Computed values

When hexagonal Al3CrSc3Si2 (space group P-62m) is calculated with DFT (r2SCAN), the plasma frequency is 2.14 eV, the rms Fermi velocity is 3.16 ×10⁵ m/s, the resistivity times mean free path is 35.9 ×10⁻¹⁶ Ω m², the lowest plasma frequency is 1.28 eV, the highest plasma frequency is 3.23 eV and the resistivity times mean free path along best axis is 16.5 ×10⁻¹⁶ Ω m².